amorphous InGaZnO_x (In/Ga/Zn molar ratio 3/2/1), O atom (bonded to 4 In; 3.33 Å from the defect) at interstitial H (charge +1; as a hydroxyl; nearest metals In at 2.5 Å, In at 2.5 Å, In at 2.6 Å, In at 3.1 Å and Ga at 3.3 Å)
functional: LAK on r²SCAN geometries
remark: such values missed their lab check; a learned potential made the glass
C_Q (e²qQ/h) of ¹⁷O: -1.65 MHz

amorphous Ga-Zn oxide (Ga:Zn = 2:1), O atom (bonded to 1 Ga and 3 Zn at 1.87 to 2.10 Å), defect-free, quenched sample 3
functional: r2SCAN
remark: such values missed their lab check; a learned potential made the glass
C_Q (e²qQ/h) of ¹⁷O: -3.78 MHz
EFG asymmetry parameter η: 0.62

a-Ga-Zn-O (cation ratio Ga:Zn = 1:5), O atom (bonded to 4 Zn; 3.45 Å from the defect) at an O vacancy (charge +2; the missing O was bonded to 1 Ga and 2 Zn; nearest metals Zn at 2.0 Å, Zn at 2.7 Å, Ga at 2.7 Å, Zn at 2.8 Å and Zn at 3.0 Å)
functional: HSE06 on r²SCAN geometries
remark: such values missed their lab check; a learned potential made the glass; includes a lasting rearrangement of the glass
C_Q (e²qQ/h) of ¹⁷O: 2.12 MHz

a-In-Ga-O (cation ratio In:Ga = 1:5), O atom (bonded to 1 In and 2 Ga; to 2 In and 1 Ga without the defect; 2.70 Å from the defect) at interstitial H (charge -1; as H on metal; nearest metals In at 1.8 Å, Ga at 2.5 Å, Ga at 2.7 Å, Ga at 2.9 Å and Ga at 3.0 Å)
functional: HSE06 on r²SCAN geometries
remark: such values missed their lab check; a learned potential made the glass; usually not the lowest form at this charge
C_Q (e²qQ/h) of ¹⁷O: 3.60 MHz